Tl₂CdFeCl₆ (space group P4mm, #99) by r2SCAN+U+rVV10 -> mean electron mass 0.36 electron masses